r²SCAN+SOC gives tin on the hafnium site in hafnium zirconium niobium nitride HfZrNbN3 (space group P-6m2) (1 out of 8) (remark: doubtful: it includes the strain energy of another functional's geometry) a substitution energy E_sub of 6.4 eV.
HSE06 hybrid DFT predicts that In substituting for Cu (site 2 of 2) in Cu3AsS4 (space group Pmn21) (1 in 12) (remark: doubtful: it includes the strain energy of another functional's geometry) has a substitution energy E_sub of 1.4 eV.
HSE06 hybrid DFT predicts that iodine on the bromine site in francium scandium thallium bromide Fr2ScTlBr6 (space group Fm-3m) (1 out of 24) has a substitution energy E_sub of 0.6 eV.
HSE06 hybrid DFT gives barium on the niobium site in niobium monoxide (NbO) (space group Pm-3m) (1 out of 12) (remark: doubtful: it includes the strain energy of another functional's geometry) a substitution energy E_sub of 4.1 eV.
r2SCAN meta-GGA predicts that calcium on the niobium site in niobium aluminum carbide Nb3Al2C (space group P4132) (1 out of 12) has a substitution energy E_sub of 2.7 eV.
r2SCAN meta-GGA predicts that boron on the phosphorus site in barium palladium phosphide BaPdP (space group P213) (1 out of 16) has a substitution energy E_sub of 2.5 eV.
rev-vdW-DF2 gives chromium on the gallium site in 2H β-gallium selenide (1 out of 16) (remark: doubtful) a substitution energy E_sub of 1.8 eV.
HSE06 hybrid DFT predicts that Re substituting for Ag in L12 Pt3Ag (space group Pm-3m) (1 in 8) has a substitution energy E_sub of -0.6 eV.
r²SCAN+SOC predicts that germanium on the aluminum site in indium aluminum telluride InAlTe3 (space group R3m) (1 out of 7) (remark: doubtful: it includes the strain energy of another functional's geometry) has a substitution energy E_sub of 0.5 eV.
r2SCAN meta-GGA gives manganese on the copper site (site 1 of 2) in francium rubidium copper telluride FrRbCu2Te2 (space group Cm) (1 out of 12) a substitution energy E_sub of 0.6 eV.
mBEEF predicts that Mo substituting for V in VCo3 (space group Pm-3m) (1 in 8) has a substitution energy E_sub of 0.9 eV.
HSE06 hybrid DFT gives Al substituting for Ga in MnGaGe (space group P4/nmm) (1 in 8) (remark: doubtful) a substitution energy E_sub of -0.1 eV.
DFT-LDA gives cesium on the barium site (site 3 of 3) in barium niobium oxide Ba4Nb2O9 (space group P63/m) (1 out of 8) (remark: doubtful: it includes the strain energy of another functional's geometry) a substitution energy E_sub of 4.4 eV.
DFT (PBEsol) gives P substituting for Bi (4-fold site) in IrBi3O7 (space group Cmcm) (1 in 12) (remark: doubtful: the cell's symmetry or starting geometry may have kept it from a lower structure) a substitution energy E_sub of 0.0 eV.
HSE06 hybrid DFT gives lead on the magnesium site in rubidium magnesium chloride (RbMgCl3) (space group Pm-3m) (1 out of 7) (remark: doubtful: it includes the strain energy of another functional's geometry) a substitution energy E_sub of 2.7 eV.
SevenNet-0 (machine-learned potential) gives gadolinium on the indium site (site 1 of 2) in indium telluride In3Te4 (space group R-3m) (1 out of 12) (remark: doubtful: it includes the strain energy of another functional's geometry) a substitution energy E_sub of -2.6 eV.